Simulation summary

At the ωB97M-V//r2SCAN+rVV10 level, the reaction SnCl4(g) + H* → SnCl3* + HCl(g) (exchange with a surface group; the two bonds swap partners) at a surface Si atom on H-covered Si(001)-2×1 (2.36 nm² cell) (remark: not checked against measurements; a higher saddle may lie on the way; other bonds change too) shows an activation energy from the adsorbed state of 1.34 eV, an apparent activation energy (TS relative to the separated reactants) of 0.86 eV, an activation energy of the reverse reaction starting from the adsorbed products of 1.51 eV and an Ea,overall incl. desorption (largest energy increase from any state to a later one) of 1.34 eV.
At the r2SCAN+rVV10 level, the etch step F2(g) → 2 F (near the surface, with no covalent bond to it), with none of the surface's bonds parted (the first reaction of F2 near the Si-N back bond of (*N)2SiF2; once the site has reacted with 1 HF; the site also has a dative bond to *NH2) on (0001) surface of β-Si3N4 with 6.0 NH2 nm⁻² and 6.0 NH nm⁻² (periodic surface cell, 1.50 nm² in area) (remark: this method missed its lab check on barriers; another bond may react more easily; no saddle was found) shows a ΔE‡ relative to the initial state of 0.00 eV.
According to rev-vdW-DF2//r2SCAN+rVV10, the reaction RuO4 → RuO4* (with its Ru=O added across a bond of the surface's Si, which opens) on amorphous SiO2 with 4.1 F per nm² (1.45 nm² cell) (remark: r2SCAN+rVV10 missed its lab check on barriers; a higher saddle may lie on the way; an unconfirmed saddle; one patch of a glass that a learned potential made; the slab has a lower form) has an activation barrier from the adsorbed state of 1.01 eV and an apparent barrier (transition state vs. separated reactants) of 0.61 eV.
At the ωB97M-V//r2SCAN+rVV10 with a CCSD(T) cluster correction level, the reaction Ge-H* + SiCl4 → Ge-SiCl3* + HCl (ligand exchange on a hydrogen-ended surface) on germanium (100)-(2×1) surface, dimer dangling bonds each saturated by one H (slab model with a 1.28 nm² lateral cell) (remark: not checked against measurements) shows an activation energy from the adsorbed state of 2.11 eV, an apparent activation energy (TS relative to the separated reactants) of 1.68 eV, an activation energy of the reverse reaction starting from the adsorbed products of 1.67 eV and an Ea,overall incl. desorption (largest energy increase from any state to a later one) of 2.11 eV.
According to optB88-vdW//r2SCAN+rVV10, the reaction O-H* + RuO4 → O-RuO3(OH)* on a-Al2O3 with a surface OH coverage of 7.2 per nm² (1.11 nm² of surface per supercell) (remark: r2SCAN+rVV10 missed its lab check on barriers; includes a surface proton's move; one patch of a glass that a learned potential made; other bonds change too; the slab has a lower form) has an activation barrier from the adsorbed state of 1.28 eV.
According to RPBE//r2SCAN+rVV10, the reaction butanal → C4H7O* + H* (by C-H scission) on TiN(111) covered by a complete O layer continuing the N sublattice, with H on one third of the O atoms (0.93 nm² of surface per supercell) (remark: r2SCAN+rVV10 missed its lab check on barriers; a lower path may exist) has an activation barrier from the adsorbed state of 3.55 eV and an apparent barrier (transition state vs. separated reactants) of 3.66 eV.
According to r2SCAN on r2SCAN+rVV10 geometries, the reaction Si-C + NH3 → Si-NH2 + H-C of one molecule with one Si-C bond in hydrogenated amorphous silicon carbonitride (SiCN:H) with 21% H (modelled as Si46N32C26H28) (at one 1.9 Å bond picked as typical, with the attacked Si bonded to 2 N and 2 C, and the leaving C to 2 H and 2 Si at angles of 107°, 110° and 112° to the bond) (remark: barely checked against measurements; the glass is a bond-switching model; other bonds change too; this glass's gap and easiest reactions may be those of defects; probably about 0.2 eV too low, to judge by coupled cluster on molecules; the highest of 2 saddles; includes the molecule's move from another atom, where it may react more easily; a higher saddle may lie on the way) has a barrier height from the molecule's lowest-energy configuration adjacent to the bond of 0.76 eV.
At the RPBE//r2SCAN+rVV10 level, the etch step *PtF + *F → PtF2(g) (the Pt is an adatom, and takes F from the terrace) on Pt(111) with 0.9×10¹⁴ F/cm² on its terrace (periodic surface cell, 1.07 nm² in area) (remark: not checked against measurements; its electronic state is in doubt) shows a reaction barrier of 0.19 eV.